Computed values

Calculations on the ($\mathrm{Zr_{Hf}}$–$\mathrm{V_{O}}$) defect complex in monoclinic hafnium oxide (O site with 3 Hf ligands, mean bond length 2.08 Å, net spin moment 1 μB when the charge is +1 and 0 μB when it is 0, metastable geometry at charge 0) with r²SCAN yield a configuration-coordinate difference ΔQ between the q = +1 and q = 0 equilibrium geometries of 3.02 amu^½ Å and a largest shift in atomic position between the relaxed +1 and 0 charge states of 0.16 Å.

With HISS, we obtain for the point defect $\mathrm{Mn_{i}}$ in silicon (total magnetic moment 4 μB for q = +1 and 3 μB for q = 0) a configuration-coordinate difference ΔQ between the q = +1 and q = 0 equilibrium geometries of 0.99 amu^½ Å and a largest shift in atomic position between the relaxed +1 and 0 charge states of 0.07 Å.